- MgAl2O4(110) [Fd-3m] grown on Ca3WO6(10-1) [P21/c]: r2SCAN+rVV10 with HSE06 band edges VBO (MgAl2O4 − Ca3WO6) 0.161 eV, CBO (MgAl2O4 − Ca3WO6) 2.81 eV
- GeO2(101) [P42/mnm] grown on MnTiO3(0001) [R-3]: r2SCAN+rVV10 with HSE06 band edges VBO (GeO2 − MnTiO3) -2.58 eV, CBO (GeO2 − MnTiO3) -2.18 eV
- KO(010) [Cmce] grown on CaSe(100) [Fm-3m]: r2SCAN+rVV10 with HSE06 band edges VBO (KO − CaSe) -1.44 eV, CBO (KO − CaSe) -0.0470 eV
- BaSiO3(001) [P212121] grown on Al2O3(0001) [R-3c]: r2SCAN+rVV10 with HSE06 band edges VBO (BaSiO3 − Al2O3) 0.228 eV, CBO (BaSiO3 − Al2O3) -1.51 eV